We ran DFT-r2SCAN on Ga₆Rh₅Ru (Immm, no. 71) and found that its calculated VBM–CBM gap is 0.0 eV.
When GaSr₂CsO₄ (Cmcm, no. 63) is calculated with DFT-HSE06, the calculated VBM–CBM gap is 4.0 eV.
We ran DFT-r2SCAN on ZnCu₂Hf (Fm3̄m, no. 225) and found that its calculated VBM–CBM gap is 0.0 eV.
We ran DFT-HSE06 on Au₄PdSr (F4̄3m, no. 216) and found that its calculated VBM–CBM gap is 0.0 eV.
We ran DFT-r2SCAN on Au₂PdHf (Pmmn, no. 59) and found that its calculated VBM–CBM gap is 0.0 eV.
We ran r2SCAN+U on Ba3V(BO3)3 (R-3) and found that its calculated VBM–CBM gap is 1.5 eV.
When Cd₂DySbO₆ (R3, no. 146) is calculated with DFT-HSE06 (remark: 4f levels left out), the calculated VBM–CBM gap is 3.5 eV.
We ran DFT-HSE06 on Ca4SiI4 (C2/m) and found that its calculated VBM–CBM gap is 1.1 eV.
When In₂Zr₆S (Fm3̄m, no. 225) is calculated with DFT-HSE06, the calculated VBM–CBM gap is 0.1 eV.
We ran DFT-HSE06 on C12H14B2F8N2 (P21/c) and found that its calculated VBM–CBM gap is 4.0 eV.
We ran DFT-HSE06 on Mn₆O₁₁F (Cm, no. 8) and found that its calculated VBM–CBM gap is 1.1 eV.
We ran GW (G0W0 from r2SCAN) on Sc₂Ba₃S₆ (I4/mmm, no. 139) and found that its calculated VBM–CBM gap is 2.4 eV.
When Cs2Cu2HfS4 (C2/m) is calculated with DFT-HSE06, the calculated VBM–CBM gap is 1.0 eV.
When RuMnBiO₆ (P4₂nm, no. 102) is calculated with DFT-HSE06, the calculated VBM–CBM gap is 0.1 eV.
We ran DFT-HSE06 on NbAg₂CsCl₈ (P1̄, no. 2) and found that its calculated VBM–CBM gap is 1.0 eV.
We ran r2SCAN+U on La4Cu3MoO12 (P21/m) and found that its calculated VBM–CBM gap is 1.5 eV.
We ran DFT-HSE06 on rubidium dichromate (Rb₂Cr₂O₇) (C2/c, no. 15) and found that its calculated VBM–CBM gap is 4.3 eV.
We ran DFT-HSE06 on AuIrNi (P4/nmm, no. 129) and found that its calculated VBM–CBM gap is 0.0 eV.
We ran DFT-r2SCAN on CeDyS3 (Pnma) (remark: 4f levels left out) and found that its calculated VBM–CBM gap is 0.2 eV.
When GaInLi₂O₄ (P2/m, no. 10) is calculated with DFT-HSE06, the calculated VBM–CBM gap is 4.5 eV.
We ran DFT-HSE06 on NpRbCl₆ (P3̄1c, no. 163) and found that its calculated VBM–CBM gap is 2.7 eV.
When Ho₂Te₅ (Cmcm, no. 63) is calculated with DFT-HSE06 (remark: 4f levels left out), the calculated VBM–CBM gap is 0.0 eV.
When Ca₂NAt (R3̄m, no. 166) is calculated with DFT-HSE06, the calculated VBM–CBM gap is 2.5 eV.
When TeOF2 (Pca21) is calculated with DFT-HSE06, the calculated VBM–CBM gap is 4.7 eV.
When C₇H₁₁N₃O₂S (P1̄, no. 2) is calculated with DFT-HSE06, the calculated VBM–CBM gap is 4.3 eV.
We ran DFT-r2SCAN on Nb₂₅S₄₈ (Cm, no. 8) and found that its calculated VBM–CBM gap is 0.0 eV.
When Mn₅CuSe₈ (F4̄3m, no. 216) is calculated with DFT-HSE06, the calculated VBM–CBM gap is 0.0 eV.
We ran DFT-HSE06 on AuLa₄O₄I₃ (Amm2, no. 38) and found that its calculated VBM–CBM gap is 3.2 eV.
We ran GW (G0W0 from r2SCAN) on double perovskite CaBa₂TeO₆ and found that its calculated VBM–CBM gap is 6.0 eV.
We ran DFT-HSE06 on NH₆InP₂O₆ (P6₃mc, no. 186) and found that its calculated VBM–CBM gap is 6.1 eV.
We ran DFT-r2SCAN on Ga₅CuY₂ (I4mm, no. 107) and found that its calculated VBM–CBM gap is 0.0 eV.
We ran DFT-HSE06 on C₉H₇N₃OS (P1̄, no. 2) and found that its calculated VBM–CBM gap is 3.0 eV.